Simulation summary

compound; space group; functional; remark; result
tetragonal AlCd₃Pd₄; #139; optPBE-vdW; -; DOS within ~0.2 eV of EF 0.391 states/eV per atom
LaFe2Ga; P63/mmc; r2SCAN; -; density 6.701 g/cc
tetragonal HgPb₄SeTe₄; #139; r2SCAN; -; "density 8.066 g/cc; ⟨dNN⟩ 2.959 Å; cell length a 4.611 Å; lattice parameter c 31.35 Å; Hg-site bond length averaged over the 6 nearest neighbours 3.120 Å"
monoclinic sodium tin trichloride; #6; PBEsol; without LO-TO splitting; highest optical phonon frequency at Γ 213 cm^-1